{"compound": "(001)-oriented MnTlCsCl4 surface", "space_group": "P4/nmm, No. 129", "method": "r2SCAN+U+rVV10", "E_surf [J/m²]": 0.15}
{"compound": "(110)-oriented TlSc3B surface", "space_group": "Pm-3m, No. 221", "method": "DFT (r2SCAN)", "E_surf [J/m²]": 1.54}
{"compound": "(100)-oriented In6PtK surface", "space_group": "P4/mmm, No. 123", "method": "DFT (r2SCAN)", "E_surf [J/m²]": 0.57}
{"compound": "VFe3Si2", "space_group": "C2/m", "system": "(11-2) surface", "method": "DFT (r2SCAN)", "E_surf [J/m²]": 2.26}
{"compound": "(015)-oriented Ni2Tc surface", "space_group": "Immm, No. 71", "system": "non-spin-polarized", "method": "DFT (r2SCAN)", "E_surf [J/m²]": 2.73}
{"compound": "(010)-oriented Al2Te4O11 surface", "space_group": "Pc, No. 7", "method": "DFT (r2SCAN)", "remark": "perhaps lowered by a distortion", "E_surf [J/m²]": 1.14}
{"compound": "Ge2AsTe4", "space_group": "C2/m", "system": "(51-1) surface", "method": "r2SCAN+rVV10", "E_surf [J/m²]": 0.27}
{"compound": "(110)-oriented W3Ti surface", "space_group": "Fm-3m, No. 225", "method": "DFT (r2SCAN)", "E_surf [J/m²]": 3.04}
{"compound": "BaSn2P2", "space_group": "R-3m", "system": "(0001) surface", "method": "DFT (r2SCAN)", "E_surf [J/m²]": 0.19}
{"compound": "(010)-oriented HgNa2S2 surface", "space_group": "P21/c, No. 14", "method": "r2SCAN+rVV10", "E_surf [J/m²]": 0.43}
{"compound": "(100)-oriented Ag5Mg2Li5 surface", "space_group": "C2/m, No. 12", "method": "DFT (r2SCAN)", "E_surf [J/m²]": 0.73}
{"compound": "(011)-oriented ordered Hf1.5Zr0.5N surface", "space_group": "Pm, No. 6", "method": "DFT (r2SCAN)", "E_surf [J/m²]": 2.37}